First-principles data

| compound | symmetry | case | functional | remark | mean electron effective mass [electron masses] |
|---|---|---|---|---|---|
| Ruddlesden-Popper Sr2TiO4 | I4/mmm | +3% shear strain between [110] and [001] | HSE06 | doubtful | 0.61 |
| CoSnBr6 | R-3 | - | HSE06 | - | 0.45 |
| C4H6N4O3Se2 | P-1 | at p = 3 GPa | rVV10 | - | 2.00 |
| AgCdSbS4 | P1 | - | EV93 | - | 0.58 |